formula  symmetry  case  method  remark  result
amorphous Ga-Zn mixed oxide with a molar Ga-to-Zn ratio of 1:1  -  O atom (bonded to 2 Ga and 1 Zn at 1.84 to 1.99 Å) (the higher in coupling of 2 such), sample 6, generated by quenching, no defect introduced  r2SCAN  such values missed their lab check; a learned potential made the glass  ¹⁷O quadrupole coupling constant (C_Q) 5.25 MHz; EFG asymmetry parameter η 0.47
β-Si3N4(0001) surface terminated with 6.0 OH and 6.0 NH per nm²  -  band of the bend of OH bonded to Si (4 modes per cell) at the reacting site before the step O-H* + Hf(NMe2)4 → O-Hf(NMe2)3* + HNMe2, slab model with a cell area of 1.5 nm²  r2SCAN+rVV10  such values missed their lab check in r2SCAN+rVV10  lower end of the band's harmonic frequency range 973 cm⁻¹; harmonic wavenumber of the highest mode in the band 998 cm⁻¹; harmonic frequency (E ⊥ surface) 992 cm⁻¹; infrared absorption wavenumber (harmonic approx., in-plane field) 977 cm⁻¹
aqueous conversion of [Sn(C2H8N2)(C2H9N2)(OH)]²⁺ (distorted seesaw, singlet, ligand bound by 3 amine N, protonated at amine N) to [Sn(C2H8N2)2]²⁺ (seesaw, singlet, ligand bound by 4 amine N)  -  balanced by liquid water; ligand, in any protonation state: ethylenediamine  LC-ωPBE-D3(BJ)/SMD//B3LYP-D4 with no outer waters  not checked against measurements  standard ΔG at 25 °C -20.7 kJ/mol
monoclinic HfO2  P2_1/c, No. 14  (N_i + Nb_Hf) complex, charge -1, spin 1/2, about C1 symmetry, nucleus: N with 1 O at 1.43 Å, 1 Nb at 2.10 Å and 2 Hf at 2.12 to 2.18 Å, part of the defect, 2.1 Å from the atom with the most spin  PBEsol on HSE06 geometries  this charge is never the stable one  isotropic ¹⁴N hfcc -2.68 MHz; ¹⁴N anisotropic hyperfine constant b (A∥ = a + 2b) 1.25 MHz; CQ(¹⁴N) 6.84 MHz; net spin within the atom's Voronoi cell 0.029 electrons
monoclinic ZrO2  P2_1/c, No. 14  (Sr_Zr + C_O) complex, charge +1, spin 1/2, on the O site with 3 Zr at a mean 2.09 Å, about C1 symmetry, nucleus: O with 1 C at 1.35 Å, 2 Zr at 2.12 to 2.66 Å and 1 Sr at 2.34 Å, 1.35 Å from the atom with the most spin  HSE06  this charge is never the stable one  smallest-magnitude principal value of the ¹⁷O hyperfine tensor 4.48 MHz; intermediate-magnitude principal value of the ¹⁷O hyperfine tensor 5.14 MHz; ¹⁷O principal hyperfine coupling constant (largest in magnitude) -49.9 MHz; core-polarisation term of the isotropic ¹⁷O HFCC 13.8 MHz
amorphous In-Ga mixed oxide with a molar In-to-Ga ratio of 1:5  -  Ga atom (bonded to 5 O; to 4 O without the defect; 2.75 Å from the defect) at interstitial H (charge -1; as a hydroxyl; nearest metals Ga at 2.6 Å, Ga at 2.7 Å, Ga at 2.8 Å, Ga at 2.9 Å and Ga at 3.0 Å)  HSE06 on r2SCAN geometries  such values missed their lab check; a learned potential made the glass; metals trap two of the electrons, and in HSE06 such forms are almost never as stable as charge +1; includes a lasting rearrangement of the glass  C_Q (e²qQ/h) of ⁷¹Ga -22.2 MHz
Al(C2H5)3 surface species on the mixed Al–Sc termination of Al3Sc(111) with cyclopentadienyl (Cp) preadsorbed at an areal density of 2.5 nm⁻²  -  periodic surface cell of 2.03 square nanometres  RPBE//rev-vdW-DF2  the same calculation in rev-vdW-DF2 missed its lab check on clean surfaces; the surface itself rearranges; the clean surface's cell may differ in width  ΔE_ads relative to the clean surface (positive = weaker adsorption) 0.76 eV
Cu  Fm-3m  ordered alloy with Pd on 1 of 16 Cu sites, neutral Cu15Pd cell of symmetry Im-3m  RPBE  -  average lattice constant a (per host unit cell) 3.696 Å
isolated Mn adatom on O-covered W(110) (0.5 ML O in threefold hollows, 2×1 structure)  -  reactive adsorption included  r2SCAN+rVV10  this method missed its lab check; it reacts with the surface, and a lower structure may well be missing  adatom binding energy Eb, free-atom reference (positive = bound) 2.72 eV
cubic Y2O3  Ia-3  Ge on Y's site next to interstitial O, charge +1, on the Y site with 6 O at 2.25 to 2.33 Å, atom: O with 1 O at 1.48 Å, 1 Ge at 1.92 Å and 2 Y at 2.48 to 2.69 Å, part of the defect  HSE06 ΔSCF on r2SCAN geometries  such values missed their lab check  O 1s core-electron binding energy shift (ΔCEBE) relative to the pristine lattice 3.58 eV
(101) face of α-cristobalite (SiO2) bearing 4.9 single silanols (≡Si–OH) per square nanometre  -  reaction B-O-H* + InMe3 → B-O-InMe2* + CH4 (next cycle's ligand exchange; following O-H* + BCl3 → O-BCl2* + HCl and then O-BCl2* + H2O → O-BCl(OH)* + HCl and then O-BCl(OH)* + H2O → O-B(OH)2* + HCl; the grafted B is bonded to one O of the surface), computational cell spanning 1.63 nm^2  r2SCAN+rVV10  not checked against measurements  E(pre-reaction complex) − E(surface) − E(gas-phase reactant) -0.87 eV; net energy change from isolated reactants to isolated products at the most favorable site examined -1.95 eV
H-terminated Si(100)-(2×1) (one H per dimer atom)  -  band of the bend of SiH bonded to three Si (4 modes per cell) at the reacting site after the step Si-H* + CoCp2 → Si-C5H5* + CoH(C5H5), slab model with a cell area of 1.2 nm²  r2SCAN+rVV10  the product may have lower forms  lower end of the band's harmonic frequency range 596 cm⁻¹; harmonic wavenumber of the highest mode in the band 660 cm⁻¹
wurtzite AlN  P63mc  Os on Al's site, charge +2, spin 1/2, about Cs symmetry, nucleus: N with 1 Os at 1.94 Å and 3 Al at 1.94 to 1.95 Å, 1.94 Å from the atom with the most spin  DD-PBE0 on HSE06 geometries  -  isotropic ¹⁴N hfcc -0.70 MHz; ¹⁴N anisotropic hyperfine constant b (A∥ = a + 2b) 1.61 MHz; net spin within the atom's Voronoi cell 0.018 electrons
an extra K atom in amorphous SnO2  -  charge +1, mean over cells  r2SCAN  not checked against measurements; a learned potential made the glass  migration barrier over 10 Å from the lowest-energy site 3.88 eV
Si0.5Ge0.5(100) with Si–OH and Ge–H on every dimer, alternating sides along the dimer row  -  Cl atom (in Cl3Si; bonded to Si; one of 3 alike) of reacted SiHCl3 (split into Cl3HOSi (with OH from the slab, with no bond to the surface) and H (on Si)), surface coverage 0.82 nm⁻²  PBEsol ΔSCF on r2SCAN+rVV10 geometries  its lab check passed, but had no case like this; one random arrangement of the alloy; other products may be lower  Cl 2p3/2 core-level binding energy (CLBE, from the surface's pre-adsorption vacuum level, aligned to one measured peak) 204.87 eV
surface reaction SiCl4_ad → SiCl3_ad + Cl_ad on Si-terminated NbSi2(10-12) in the presence of 6.5 coadsorbed Br per nm²  -  periodic surface cell of 1.53 square nanometres  harmonic transition-state theory on r2SCAN+rVV10//rev-vdW-DF2  the same calculation in rev-vdW-DF2 missed its lab check on clean surfaces' barriers; the surface itself rearranges; the layer rearranges into a higher form than its reference, and a lower one may exist; DFT didn't follow the whole path; may be too fast, as any rise to the separated fragments isn't counted  log10 of the rate constant of the forward reaction in s⁻¹ at 200 °C -21.2; log10 of the rate constant of the forward reaction in s⁻¹ at 300 °C -15.4; log10 of the rate constant of the forward reaction in s⁻¹ at 400 °C -11.3; base-10 logarithm of the reaction probability per incident gas molecule at 300 °C, if not blocked by the layer -28.2
gas-phase dissociation Pt(CO)2(py) → Pt(CO)(py) + CO  -  py: pyridine  r2SCAN-D4//ωB97X-D3(BJ)  not checked against measurements  bond dissociation energy at 0 K 0.90 eV
fluorinated monoclinic HfO2(-111) surface at a F coverage of 18.3 nm⁻²  -  reaction Hf(HCOO)2* + 2 F* → Hf vacancy + HfF2(HCOO)2(g) at a top Hf atom (originally bonded to 6 F; already out on the surface, 6.3 Å from its lattice site), with surface reconstruction, 1.31 nm² surface cell  RPBE//r2SCAN+rVV10  not checked against measurements; includes a rearrangement of the surface; the surface has many rebuilt forms, and lower ones may exist; the surface is metastable, as it has a lower form  ΔE_des of the etch product 0.07 eV
alpha-Al2O3  R-3c, No. 167  (H_i + F_O) complex, M_tot = 1 μ_B at q = +1, M_tot = 0 μ_B at q = 0  HSE06  one charge is never the lowest (negative U)  trap level Et − Ev (+1/0) 3.95 eV; trap depth Ec − Et (+1/0) 4.16 eV
clean Ge(100)-p(2×2) with buckled dimers  -  N atom (bonded to 2 C and Ti; one of 2 alike) of intact adsorbed Ti(NMe2)4, surface coverage 0.78 nm⁻²  r2SCAN ΔSCF on r2SCAN+rVV10 geometries  not checked against measurements  initial-state part of the N 1s shift (relative to N bonded to 2 C and Ti in gaseous Ti(NMe2)4) 1.98 eV
gaseous carbon monoxide (CO)  -  O atom (bonded to C), isolated gas-phase molecule  CCSD(T) with a fixed core hole on r2SCAN+rVV10 geometries  -  O 1s CLS relative to O coordinated to 2 H in an isolated H2O molecule 2.77 eV
Hf3≡O• dangling bond near the a-HfO2/1L MoS2 interface  -  1.4 Å into the amorphous HfO2 from interface 2, total charge 0, reaction: O-H + H′2 → O-H′ + HH′  HSE06+D3(BJ)  one path at one site in one model; more than one step, with one saddle converged; not checked against measurements  Ea (forward) 1.00 eV; reverse activation energy 1.00 eV
gas-phase protolysis Sc(MeCp)3 + N2H4 → Sc(NH2NH)(MeCp)2 + MeCpH  -  MeCpH: 1-methylcyclopentadiene  transition-state theory with Eckart tunneling on PBE0-D3(BJ)//ωB97X-D3(BJ)  the same calculation in ωB97M-V missed its lab check on rates  log10 of the bimolecular rate constant in cm³/(molecule·s) at 100 °C (high-pressure limit) -16.7; log10 of the bimolecular rate constant in cm³/(molecule·s) at 200 °C (high-pressure limit) -16.4; log10 of the bimolecular rate constant in cm³/(molecule·s) at 300 °C (high-pressure limit) -16.1; log10 of the bimolecular rate constant in cm³/(molecule·s) at 400 °C (high-pressure limit) -15.8
V_O–S complex near the a-HfO2/a-InGa3Zn2O8 interface  -  d_int = 0.2 Å (in a-HfO2, from interface #1)  TASK  one site in one model; a metastable level in HSE06; the passivant doesn't stay bonded at the defect; the defect moves or rebonds away from this site; includes a wider rearrangement of the stack; the same calculation in HSE06 missed its lab check  +5/+4 CTL referenced to the VBM of amorphous InGa3Zn2O8 1.10 eV
(110) CuCl surface  -  reaction Cu* + Cl* + CH3OH(g) → Cu(OCH3)* + HCl(g) at a top Cu atom (originally bonded to 3 Cl), in-plane supercell area: 1.60 nm2  RPBE//r2SCAN+rVV10  not checked against measurements; the whole slab distorted, so it may not be the real surface  reaction energy of the ligand's uptake 1.01 eV
amorphous form of Ga2O3  -  Ga atom (bonded to 4 O; 3.81 Å from the defect) at interstitial H (charge -1; as H on metal; nearest metals Ga at 1.6 Å, Ga at 1.8 Å, Ga at 3.3 Å, Ga at 3.3 Å and Ga at 3.4 Å)  LAK on r2SCAN geometries  such values missed their lab check; a learned potential made the glass; usually not the lowest form at this charge  C_Q (e²qQ/h) of ⁷¹Ga 13.5 MHz
hexagonal Ti3SiC2  P6_3/mmc, No. 194  Sc diffusing by the vacancy mechanism, Si-site substitutional–vacancy pair, vacancy also on the Si site  RPBE on r2SCAN geometries  not checked against measurements; activation energies built on it missed their lab check  migration barrier within the (001) plane 0.89 eV; highest transition-state energy among the impurity hops, referenced to the ground-state impurity–vacancy complex 0.89 eV
the gas-phase oxidative addition Cu(hfac) + HCl → CuH(hfac)Cl  -  hfac: hexafluoroacetylacetonate  ωB97X-D3(BJ)  a species has a lower, rearranged form; a species is a high-lying triplet, not what would really form  interatomic distance of the former Cl–H bond in the product 2.84 Å; Mayer bond order between the formerly bonded Cl and H atoms in the product 0.05; new Cu–Cl bond length in the product 2.10 Å; Mayer bond order (MBO) of the newly formed Cu–Cl bond in the product 1.10; new Cu–H bond length in the product 1.91 Å; Mayer bond order (MBO) of the newly formed Cu–H bond in the product 0.29
near-interface V_O–Cl defect at Al2O3 on the cation-terminated In0.5Ga0.5As(001) surface  -  0.1 Å into the In0.5Ga0.5As from interface 1, its upper cation-terminated (001) face against Al2O3  TASK  one site in one model; one charge is only metastable; includes a wider rearrangement of the stack; its depth differs with its charge; the same calculation in HSE06 missed its lab check  energy of the 0/-1 transition level relative to the valence-band edge of In0.5Ga0.5As -0.15 eV
polar o-ZrO2 co-doped on the cation sublattice with La (3.12%) and V (3.12%)  -  σ = 0, single SQS configuration, Zr30LaVO64  LDA  not checked against measurements  mean optical dielectric constant 5.62
antiferrodistortive SrTiO3  -  Ir_Ti defect, charge +2, spin 3/2, about C1 symmetry, nucleus: O with 1 Ir at 1.89 Å, 1 Ti at 2.12 Å and 2 Sr at 2.67 to 2.77 Å, 1.89 Å from the atom with the most spin, mean of 2 alike  r2SCAN on HSE06 geometries  some of the distortion may be the host's own; in a test radical the isotropic part was over 25% off the all-electron value  a_iso(¹⁷O) -8.58 MHz; A_dip(¹⁷O) (A∥ = A_iso + 2A_dip) 6.00 MHz
polar o-ZrO2 co-doped on the cation sublattice with Y (6.25%) and V (6.25%)  -  0 GPa, Zr28Y2V2O64 quasirandom supercell, single configuration, single domain, 1-axis on the long axis, 3-axis on the polarization vector as defined from cubic fluorite  PBEsol  not checked against measurements; uncertain, as one strain is very soft  piezoelectric coefficient d31 -3.1 pm/V; piezoelectric coefficient d32 -3.9 pm/V; piezoelectric coefficient d15 11.7 pm/V; piezoelectric coefficient d24 12.6 pm/V